formula & space group & system & functional & RPBE adsorption energy of CO [eV] \\
\hline
β-MoB & Cmcm & (010) surface & RPBE & -1.40 \\